Computed values

According to r2SCAN, NiRh<sub>4</sub>Al<sub>3</sub> in P4/mmm has a mean Bader charge on nickel atoms of 0.23 e, a mean Bader charge on rhodium atoms of -1.61 e and a mean Bader charge on aluminum atoms of 2.07 e.

At the r2SCAN level, FeCuAl2 in Fm-3m shows a mean Bader charge on iron atoms of -1.73 e, a mean Bader charge on copper atoms of -1.39 e and a mean Bader charge on aluminum atoms of 1.56 e.

According to r2SCAN, Na<sub>2</sub>ReF<sub>6</sub> in P4<sub>2</sub>/mnm has a mean Bader charge on sodium atoms of 0.91 e, a mean Bader charge on rhenium atoms of 2.54 e and a mean Bader charge on fluorine atoms of -0.73 e.

According to r2SCAN, Nb<sub>4</sub>CuGaC<sub>2</sub> in P-6m2 has a mean Bader charge on niobium atoms of 1.32 e, a mean Bader charge on copper atoms of -0.85 e, a mean Bader charge on gallium atoms of -0.69 e and a mean Bader charge on carbon atoms of -1.88 e.

According to r2SCAN+rVV10, CsS<sub>3</sub> in P-1 has a mean Bader charge on cesium atoms of 0.82 e and a mean Bader charge on sulfur atoms of -0.27 e.

According to r2SCAN+rVV10, TeBr<sub>4</sub> in C2/c has a mean Bader charge on tellurium atoms of 1.42 e and a mean Bader charge on bromine atoms of -0.36 e.

At the r2SCAN level, Na<sub>2</sub>UO<sub>3</sub>(IO<sub>3</sub>)<sub>4</sub> in C2 shows a mean Bader charge on sodium atoms of 0.91 e, a mean Bader charge on uranium atoms of 3.05 e, a mean Bader charge on iodine atoms of 2.70 e and a mean Bader charge on oxygen atoms of -1.04 e.

At the r2SCAN+rVV10 level, Cs3AuBr in Ama2 shows a mean Bader charge on cesium atoms of 0.59 e, a mean Bader charge on gold atoms of -0.87 e and a mean Bader charge on bromine atoms of -0.85 e.

According to r2SCAN, La3Fe2Si2N3 in I4/mmm has a mean Bader charge on lanthanum atoms of 1.76 e, a mean Bader charge on iron atoms of -0.02 e, a mean Bader charge on silicon atoms of 0.36 e and a mean Bader charge on nitrogen atoms of -1.99 e.

According to r2SCAN, Sr<sub>4</sub>BiO<sub>7</sub> in P2<sub>1</sub> has a mean Bader charge on strontium atoms of 1.61 e, a mean Bader charge on bismuth atoms of 2.51 e and a mean Bader charge on oxygen atoms of -1.28 e.

At the r2SCAN+rVV10 level, NaTl<sub>2</sub>AgSe<sub>2</sub> in Ibam shows a mean Bader charge on sodium atoms of 0.82 e, a mean Bader charge on thallium atoms of 0.47 e, a mean Bader charge on silver atoms of 0.23 e and a mean Bader charge on selenium atoms of -1.00 e.

According to r2SCAN, La2PtAg in P21/m has a mean Bader charge on lanthanum atoms of 1.42 e, a mean Bader charge on platinum atoms of -1.79 e and a mean Bader charge on silver atoms of -1.05 e.

According to r2SCAN, Ni<sub>2</sub>IrSn<sub>4</sub> in C2/m has a mean Bader charge on nickel atoms of -0.33 e, a mean Bader charge on iridium atoms of -1.14 e and a mean Bader charge on tin atoms of 0.45 e.

According to r2SCAN+rVV10, Rb<sub>2</sub>S<sub>2</sub> in Immm has a mean Bader charge on rubidium atoms of 0.81 e and a mean Bader charge on sulfur atoms of -0.81 e.

At the r2SCAN+rVV10 level, Rb<sub>2</sub>PdBr<sub>3</sub>F in Amm2 shows a mean Bader charge on rubidium atoms of 0.86 e, a mean Bader charge on palladium atoms of 0.55 e, a mean Bader charge on bromine atoms of -0.51 e and a mean Bader charge on fluorine atoms of -0.75 e.

According to r2SCAN, Nd<sub>4</sub>Si<sub>3</sub>S<sub>12</sub> in R3c has a mean Bader charge on neodymium atoms of 2.01 e, a mean Bader charge on silicon atoms of 2.71 e and a mean Bader charge on sulfur atoms of -1.35 e.

According to r2SCAN, SrAl<sub>7</sub> in Fm-3m has a mean Bader charge on strontium atoms of 0.92 e and a mean Bader charge on aluminum atoms of -0.13 e.

At the r2SCAN level, Pd<sub>7</sub>AlP<sub>2</sub>Te<sub>2</sub> in I4/mmm shows a mean Bader charge on palladium atoms of -0.29 e, a mean Bader charge on aluminum atoms of 1.66 e, a mean Bader charge on phosphorus atoms of 0.07 e and a mean Bader charge on tellurium atoms of 0.12 e.

According to r2SCAN+rVV10, C<sub>15</sub>H<sub>14</sub>InNOS in P-1 has a mean Bader charge on nitrogen atoms of -1.34 e, a mean Bader charge on hydrogen atoms of 0.03 e, a mean Bader charge on indium atoms of 1.51 e, a mean Bader charge on carbon atoms of 0.03 e, a mean Bader charge on oxygen atoms of -1.28 e and a mean Bader charge on sulfur atoms of 0.25 e.

According to r2SCAN, V<sub>4</sub>Mn<sub>5</sub>Ga in P4/mmm has a mean Bader charge on vanadium atoms of 0.57 e, a mean Bader charge on manganese atoms of -0.36 e and a mean Bader charge on gallium atoms of -0.46 e.

At the r2SCAN+rVV10 level, Li<sub>2</sub>AgBr<sub>3</sub> in Imm2 shows a mean Bader charge on lithium atoms of 0.90 e, a mean Bader charge on silver atoms of 0.48 e and a mean Bader charge on bromine atoms of -0.76 e.

At the r2SCAN level, MgPdCuGa in F-43m shows a mean Bader charge on magnesium atoms of 1.61 e, a mean Bader charge on palladium atoms of -1.22 e, a mean Bader charge on copper atoms of -0.45 e and a mean Bader charge on gallium atoms of 0.07 e.

At the r2SCAN level, Ag<sub>2</sub>In in C2/c shows a mean Bader charge on silver atoms of -0.17 e and a mean Bader charge on indium atoms of 0.34 e.

At the r2SCAN level, La2Pt4CuAs3 in P-4m2 shows a mean Bader charge on lanthanum atoms of 1.67 e, a mean Bader charge on platinum atoms of -0.80 e, a mean Bader charge on copper atoms of 0.13 e and a mean Bader charge on arsenic atoms of -0.10 e.

At the r2SCAN level, CaCu<sub>2</sub>GeSi in I4mm shows a mean Bader charge on calcium atoms of 1.39 e, a mean Bader charge on copper atoms of -0.21 e, a mean Bader charge on germanium atoms of -0.66 e and a mean Bader charge on silicon atoms of -0.31 e.

At the r2SCAN+rVV10 level, La<sub>4</sub>SI<sub>5</sub> in C2/m shows a mean Bader charge on lanthanum atoms of 1.40 e, a mean Bader charge on sulfur atoms of -1.87 e and a mean Bader charge on iodine atoms of -0.74 e.

At the r2SCAN+rVV10 level, Rb<sub>3</sub>TeS<sub>2</sub> in P-62m shows a mean Bader charge on rubidium atoms of 0.80 e, a mean Bader charge on tellurium atoms of -0.77 e and a mean Bader charge on sulfur atoms of -0.81 e.

At the r2SCAN level, Ta<sub>6</sub>Cr<sub>5</sub>Mn in Immm shows a mean Bader charge on tantalum atoms of 0.38 e, a mean Bader charge on chromium atoms of -0.29 e and a mean Bader charge on manganese atoms of -0.78 e.

According to r2SCAN, CoMn<sub>5</sub>S<sub>8</sub> in F-43m has a mean Bader charge on cobalt atoms of 0.90 e, a mean Bader charge on manganese atoms of 1.31 e and a mean Bader charge on sulfur atoms of -0.93 e.

According to r2SCAN, MgTi<sub>3</sub> in P-6m2 has a mean Bader charge on magnesium atoms of 1.21 e and a mean Bader charge on titanium atoms of -0.40 e.

According to r2SCAN, ZrMoFe in Amm2 has a mean Bader charge on zirconium atoms of 1.33 e, a mean Bader charge on molybdenum atoms of -0.71 e and a mean Bader charge on iron atoms of -0.61 e.

At the r2SCAN level, RbTeF<sub>5</sub> in Pnma shows a mean Bader charge on rubidium atoms of 0.93 e, a mean Bader charge on tellurium atoms of 2.77 e and a mean Bader charge on fluorine atoms of -0.74 e.